First-principles data

compound  symmetry  system  theory  result
SiGe9  Imm2  -1.5% biaxial strain in the (100) plane  GFN1-xTB (tight binding)  calculated bandgap 0.00 eV
Fe1 O3 Rh1  Pnma  -  PBE+U  lattice parameter along the a axis 5.226 Å; b-axis lattice constant 7.718 Å; cell parameter along the c axis 5.100 Å